Computed values

[PW91] trigonal HfVS4 [#164]: net magnetic moment = 0.17 μB per atom